Computed values

| formula | symmetry | system | functional | remark | result |
|---|---|---|---|---|---|
| uncovered, distorted (100) face of TaN in its cubic phase | - | surface Ta atom (bonded to 5 N, and to Pt of the adsorbate; 0.5 Å below the adsorbate-free surface's top heavy atom) beside intact adsorbed Pt(MeCp)Me3, adsorbed at an areal density of 0.65/nm² | r2SCAN on r2SCAN+rVV10 geometries | the thin slab distorts; the surface is metastable, as it has a lower form; partly dissociated, with a bond stretched by over 18% | ground-state QTAIM charge of Ta 1.97 e; QTAIM charge of Ta in the presence of the core hole, including the hole's charge 1.46 e |
| adsorbed CHCNH → adsorbed CHCN + adsorbed H on θ-CuAl₂(101) with Al/Cu termination | - | - | harmonic transition-state theory on optB88-vdW//rev-vdW-DF2 | the same calculation in rev-vdW-DF2 missed its lab check on barriers | 200 °C forward rate constant, log10(k/s⁻¹) 3.1; 300 °C forward rate constant, log10(k/s⁻¹) 5.0; 400 °C forward rate constant, log10(k/s⁻¹) 6.4; log10 of the site-normalized backward rate constant in s⁻¹ at unit coverages, 300 °C 0.9 |
| F interstitial near the amorphous Al₂O₃/amorphous InGaZnO₄ interface | - | 6.3 Å into the amorphous InGaZnO4 from interface 2, bonded to 2 In at charge +1, bonded to 2 In + 1 Zn at charge -1, Fermi level at the VBM of amorphous InGaZnO4, against F2 molecules | HISS | one site in one model; not checked against measurements | formation energy for a defect charge of +1 -3.61 eV; formation energy for a defect charge of 0 -1.03 eV |
| a single Os adatom on Ni(100) | - | - | RPBE | the same calculation in r2SCAN+rVV10 missed its lab check on metal adatoms | energy change on adsorbing an isolated atom on the surface (negative if bound) -5.281 eV |
| the gas-phase abstraction Ti(N(CH3)2)3Cp + CH3 → Ti(CH3NCH2)(N(CH3)2)2Cp + CH4 | - | - | transition-state theory with Eckart tunneling on PBE0-D3(BJ)//ωB97X-D3(BJ) | not checked against measurements | log10 k at 100 °C (high-pressure limit, k in cm³ molecule⁻¹ s⁻¹) -15.3; log10 k at 200 °C (high-pressure limit, k in cm³ molecule⁻¹ s⁻¹) -15.0; log10 k at 300 °C (high-pressure limit, k in cm³ molecule⁻¹ s⁻¹) -14.7; log10 k at 400 °C (high-pressure limit, k in cm³ molecule⁻¹ s⁻¹) -14.5 |
| (0001) surface of β-Si₃N₄ bearing 6.0 NH₂ and 6.0 NH per square nanometer | - | band of the antisymmetric Si-N stretch of NH bonded to two Si (2 modes per cell) at the reacting site before the step N-H* + MoCl5 → N-MoCl4* + HCl, slab model with a cell area of 1.5 nm² | rev-vdW-DF2 | not checked against measurements; less sure, as it couples to atoms that were held | infrared intensity per cell for polarization perpendicular to the surface 6.4 km/mol |
| N₂O on chlorinated monoclinic HfO₂(1̄11) with 2.3 terminal and 6.9 bridging Cl per nm² | - | intact molecule, surface coverage 0.76 nm^-2 | r2SCAN+rVV10 | - | deformation energy of the substrate 0.00 eV; adsorbate deformation energy 0.00 eV; interaction energy between the deformed adsorbate and the deformed surface -0.23 eV; ΔEc,nl on adsorption (nonlocal dispersion term) -0.13 eV; ΔE_ZPE on adsorption 0.02 eV; highest harmonic wavenumber of the adsorbate 2344 cm^-1 |
| amorphous In-Ga-Zn oxide (In:Ga:Zn = 3:1:2) | - | O atom (of those within 4 Å) whose 1s level changes most at an O vacancy (charge 0) | r2SCAN with half a core hole | such values missed their lab check; a learned potential made the glass; some sites may ionize in a larger cell; some sites include a lasting rearrangement of the glass | normalized first moment of the O K-edge absorption spectrum over 528–548 eV (1 eV broadening, calibrated to the measured ZnO peak, 24-site average) 538.60 eV; lowest O K-edge XAS centroid among 24 sites (528–548 eV window, 1 eV broadening, aligned to the experimental peak of ZnO) 538.14 eV; highest O K-edge XAS centroid among 24 sites (528–548 eV window, 1 eV broadening, aligned to the experimental peak of ZnO) 539.25 eV; 1σ(E_centroid) for O K-edge XAS over 24 sites 0.27 eV; centroid of the O K-edge X-ray absorption spectrum from 528 to 548 eV, broadened by 1 eV, aligned to the experimental peak of ZnO and averaged over the 5 O sites coordinated by 3 In and 1 Zn 538.49 eV; O K-edge XAS centroid (528–548 eV, 1 eV broadening, calibrated to the measured ZnO peak, averaged over the 5 O sites bonded to 1 In, 1 Ga and 2 Zn) 538.70 eV |
| α-aluminum(III) oxide | R3̄c | complex formed by a N-for-O substitution and the Cu interstitial, charge 0, atom: Al with 5 O at 1.83 to 2.17 Å and 1 N at 1.85 Å, 1.9 Å from the defect | r2SCAN | - | Al Bader charge q (ground state) 2.50 e; Bader charge difference Δq of Al (defective minus pristine crystal) -0.02 e |
| m-WO₃(001) (clean) | - | reaction NH3 → NH2* + H* (dissociative adsorption), 1.08 nm² simulation cell | rev-vdW-DF2//r2SCAN+rVV10 | r2SCAN+rVV10 missed its lab check on barriers; the saddle may be that of another motion | barrier height referenced to the adsorbed state 1.96 eV; transition-state energy relative to the separated reactants 0.55 eV; reverse barrier 0.04 eV |
| ZrSiO₄ in the amorphous state | - | one Ne atom, lowest-energy interstitial site of one cell, centre 2.81 Å from the nearest pristine host atom, shortest contact with the host Ne···O 2.83 Å, static configuration | r2SCAN+rVV10 | a learned potential made the glass | highest harmonic vibrational wavenumber of the guest in the rigid glass 110 cm^-1; 2nd highest harmonic frequency of the guest (host atoms fixed) 60 cm^-1; 3rd highest guest harmonic frequency in the frozen-host approximation 40 cm^-1 |
| amorphous In-Ga-Zn oxide (In:Ga:Zn = 2:1:3) | - | In atom (bonded to 6 O; 3.94 Å from the defect) at an O vacancy holding two H (charge +2; as one H on metal and a hydroxyl; the missing O was bonded to 1 Ga and 3 Zn; nearest metals Zn at 1.9 Å, Zn at 2.0 Å, Zn at 2.3 Å, Ga at 3.1 Å and Zn at 3.4 Å) | r2SCAN | such values missed their lab check, which had only other elements; a learned potential made the glass | nuclear quadrupole interaction constant C_Q(¹¹⁵In) 143 MHz; quadrupolar asymmetry parameter ηQ 0.49 |
| Ca- and Mo-codoped o-ZrO₂ (Pca2₁), Ca at 6.25% and Mo at 6.25% of the cation sublattice | - | zero stress, single Zr₂₈Ca₂Mo₂O₆₄ SQS, homogeneous polarization switching via Pbcm, O ions crossing the cation planes | HSE06 on r2SCAN+rVV10 geometries | - | computed band-gap energy (at the transition state) 3.22 eV |
| dehydrated amorphous SiO₂ with strained, exposed Si sites and 1.4 free OH/nm² | - | O atom (bonded to O, and to Si of the surface) of intact adsorbed O3, adsorbed at an areal density of 0.69/nm² | PBEsol ΔSCF on r2SCAN+rVV10 geometries | its lab check passed, but had no case like this; one small patch, and a learned potential made the glass; the surface is metastable, as it has a lower form; less sure, as electrons probably drifted into a level that the hole pulls down | O 1s binding energy (referenced to the vacuum level of the adsorbate-free surface, calibrated to one measured line) 538.54 eV; XPS chemical shift of O 1s from the substrate component 0.37 eV |
| Mg3CdTe4 | P-43m | interstitial Co, an ordered alloy, in the growth that favours it most, with chemical potentials relative to the elements of 0 eV for Co | r2SCAN+rVV10 with HSE06 band edges | a lower state may be missing; not checked against measurements | formation energy E_f of the defect with charge +2 for a Fermi level at the top of the valence band -0.30 eV; formation energy E_f of the defect with charge +1 for a Fermi level at the top of the valence band 0.37 eV; formation energy E_f of the defect with charge 0 for a Fermi level at the top of the valence band 2.85 eV; formation energy E_f of the defect with charge -1 for a Fermi level at the top of the valence band 5.15 eV; formation energy E_f of the defect with charge -2 for a Fermi level at the top of the valence band 8.45 eV; energy of defect formation with the Fermi level at the gap centre 1.75 eV |
| reactant complex of the gas-phase protolysis MoO2(acac)2 + N2H4 → MoO2(NH2NH)(acac) + Hacac | - | singlet; Hacac: acetylacetone (enol), acac: acetylacetonate | r2SCAN-D4//ωB97X-D3(BJ) | not checked against measurements | enthalpy change from the free reactants at 298 K -34.6 kJ mol⁻¹ |
| silicon carbodiimide nitride | Aea2 | Nb-for-C substitution | DD-RSH-CAM | the carriers may be the host's own; a charge may not be stable; a further charge may be stable; this method missed its lab check | lower limit of the stable charge states -5 e |
| zinc-blende indium monophosphide | - | complex formed by a S-for-P substitution and an In monovacancy, charge 0, spin 1, about Cs symmetry, nucleus: S with 3 In at 2.54 to 2.55 Å, part of the defect, 4.33 Å from the atom with the most spin | r2SCAN on HSE06 geometries | the ground state is unsure | quadrupole coupling constant (QCC) eQV_zz/h for sulfur-33 15.2 MHz; Voronoi spin population of the atom 0.011 electrons |
| germanium–germanium bond cleavage of Ge(OGeH₃)(GeH₃)₂–GeH₃ by OH⁻ in water, modelling germanium under its native oxide | - | 3 extra explicit H2O, [etchant] = 1 M, direct route, no adduct | r2SCAN-D4/SMD//B3LYP-D4 | this method missed its lab check; no saddle was found, so a constrained structure stands in for it | ΔG‡ of the first step (concerted Ge–O formation and Ge–Ge cleavage) measured from the separated reactants at 25 °C 78.2 kJ mol⁻¹ |
| rhombohedral dibismuth tritelluride | R3̄m | Ag-for-Bi substitution | DD-RSH-CAM + a hydrogenic model with r2SCAN's band mass | spin-orbit coupling matters here, and is left out; less sure for a partly filled d or f shell; this method missed its lab check | ε(0/-) − Ev 0.00 eV; Ec − ε(0/-) 0.70 eV; ε(-/2-) − Ev 0.00 eV; Ec − ε(-/2-) 0.70 eV |
| NaCl-type ZnO with Co substituting 16.7% of the cations | - | fully relaxed, single Zn₄₀Co₈O₄₈ SQS | PBEsol | not checked against measurements | a-axis lattice parameter 4.251 angstrom |
| cubic diindium trioxide | - | indium–oxygen divacancy, on In bonded to 6 O at 2.19 Å on average, magnetization 1 μB per cell at charge 0 and 0 μB per cell at charge -1 | HSE06 | one charge is never the lowest (negative U); such values missed their lab check | Franck–Condon relaxation energy in charge state 0 after a vertical transition from charge state -1 0.98 eV; Huang–Rhys factor on the q = 0 potential energy surface, starting from the q = -1 structure 32; effective mode energy in charge state 0, one-dimensional 0/-1 configuration coordinate 26 meV; Franck–Condon relaxation energy in charge state -1 after a vertical transition from charge state 0 1.18 eV; Huang–Rhys factor on the q = -1 potential energy surface, starting from the q = 0 structure 35; effective mode energy in charge state -1, one-dimensional 0/-1 configuration coordinate 30 meV |
| gas-phase dissociation Mg(OH)(Me-amd)⁺ → Mg(Me-amd) + OH⁺ | - | Me-amd: N,N'-dimethylacetamidinato | ωB97M-V//ωB97X-D3(BJ) | not checked against measurements | D(0 K) 10.36 eV |
| TiSi2 | Fddd | free-standing 1.24 nm thick (111) film, with a the shortest axis and c the longest, 20 atomic layers, both faces Si-terminated and cut 0.28 Å above the next Si layer, with 4.4 N atoms/nm² adsorbed in an ordered layer on the top face, 300 K, current along [1-10] | PBEsol on rescaled r2SCAN geometries | not checked against measurements; for the clean film: partly reconstructed from the ideal cut | ballistic conductance relative to the clean film along the same crystal direction 0.859 |
| Lu2Ni2Al | Immm | - | RPBE + Boltzmann transport | the same calculation in r2SCAN missed its lab check | ρph along the a axis at 295 K 11.7 micro-ohm cm; electron-phonon resistivity at 295 K along [010] 45.7 micro-ohm cm; ρc(295 K), phonon-limited 24.2 micro-ohm cm; direction-averaged phonon-limited resistivity at 295 K 20.2 micro-ohm cm |
| a-Ga-Zn-O (cation ratio Ga:Zn = 5:1) | - | O atom (bonded to 2 Ga and 1 Zn; 3.44 Å from the defect) at an O vacancy holding one H (charge -1; as H on metal; the missing O was bonded to 3 Ga and 1 Zn; nearest metals Ga at 1.6 Å, Ga at 1.7 Å, Ga at 2.3 Å, Zn at 2.6 Å and Ga at 3.4 Å) | r2SCAN | not checked against measurements; a learned potential made the glass; metals trap two of the electrons; without the cell's charged background, about 0.2 eV higher per unit of positive charge; with the core hole its sign may differ | initial-state O 1s core-level binding energy shift relative to the O average in the defect-free film 0.03 eV; ΔEB(O 1s, initial state) with respect to the same site in the defect-free cell 0.12 eV |
| GaMe3 adsorbed on bare tetragonal W2N(001), of the β-Mo2N type | - | coverage 0.68 per nm², intact | rev-vdW-DF2 | the surface is metastable, as it has a lower form; at best metastable, as a reacted form is lower in r2SCAN+rVV10 | shortest adsorbate–surface Ga–W distance 2.84 angstrom |
| the gas-phase dissociative ionization e⁻ + Y(NH2)(OiPr)2 → Y(OiPr)2 + NH2⁺ + 2 e⁻ | - | - | r2SCAN-D4//ωB97X-D3(BJ) | not checked against measurements | thermochemical threshold Eth(0 K) 14.89 eV |
| 4H-SiC (P63mc) with Pb on 1.56% of the Si sites (7.6×10²⁰ cm⁻³) | - | periodic array of neutral dopants, site beside 4 C (hexagonal), at the undoped r2SCAN lattice, site symmetry 3m, no spin-orbit coupling | HSE06 on r2SCAN geometries | this method missed its lab check; another form is close in energy, and other methods may prefer it | computed change in Eg with doping (host-like valence edge to host-like conduction edge) -0.017 eV |
| Si vacancy near the SiO₂/Si₀.₇₅Ge₀.₂₅(001) interface (Si₀.₇₅Ge₀.₂₅ strained to Si) | - | distance into Si₀.₇₅Ge₀.₂₅ from interface 1: 2.2 Å, first coordination shell of 1 Ge and 3 Si | TASK | one site in one model; includes a wider rearrangement of the stack; the carrier is trapped on other atoms nearby; its rebonding leaves an atom further out short of a bond; not converged with the cell's size; the same calculation in HSE06 missed its lab check | Et − Ev (0/-1), Si₀.₇₅Ge₀.₂₅ 0.66 eV |
| a-In-Ga-O (cation ratio In:Ga = 1:5) | - | O atom (bonded to 3 Ga; 3.81 Å from the defect) at an O vacancy (charge +2; the missing O was bonded to 2 In and 2 Ga; nearest metals Ga at 1.7 Å, Ga at 2.2 Å, In at 2.5 Å, In at 2.9 Å and Ga at 3.1 Å) | LAK on r2SCAN geometries | such values missed their lab check; a learned potential made the glass; includes a lasting rearrangement of the glass | ¹⁷O quadrupolar coupling constant C_Q 4.80 MHz |
| CH₃OH(a) → CH₂OH(a) + H(a) on the Rh(111) surface with a preadsorbed oxygen density of 11.9 atoms/nm² | - | periodic surface cell of 1.01 square nanometres | harmonic transition-state theory on r2SCAN+rVV10//rev-vdW-DF2 | the same calculation in rev-vdW-DF2 missed its lab check on clean surfaces' barriers; the barrier may be too high, as the path starts above the reactants' lowest state; any barrier to entering the layer is left out; the slab's lower magnetic state isn't used | log10 of the unblocked reaction probability per gas-surface encounter at 300 °C (no blocking by the layer) -3.7 |